DFT results

With r²SCAN, we obtain for Sn migration along the Σ5 (210)[001] symmetric tilt grain boundary in fcc Ir (remark: this method missed its lab check) an Arrhenius activation energy for diffusion along [001], including any point-defect formation term of 2.78 eV, an Arrhenius activation energy for diffusion along [1-20], including any point-defect formation term of 3.06 eV, an activation energy difference relative to bulk diffusion, along the easiest direction of -1.10 eV and a Qgb,min − Q_bulk + E_seg of -2.10 eV.
With RPBE, we obtain for H diffusion along the Σ9 (221)[1-10] symmetric tilt grain boundary in fcc Cu (remark: the same calculation in r2SCAN missed its lab check) an Arrhenius activation energy for diffusion along [1-10], including any point-defect formation term of 0.15 eV, an Arrhenius activation energy for diffusion along [11-4], including any point-defect formation term of 0.36 eV, an activation energy difference relative to bulk diffusion, along the easiest direction of -0.16 eV and a Qgb,min − Q_bulk + E_seg of -0.31 eV.